{"formula": "Ge1 Pd8", "sg": "I4/mmm, no. 139", "xc": "DFT-r2SCAN", "ρ [g/cm3]": 11.49, "formation energy ΔE_cp relative to the most competing phases [meV/atom]": 43, "atomisation energy per atom [eV per atom]": 4.23, "density of states at the Fermi energy [per eV per atom]": 1.17}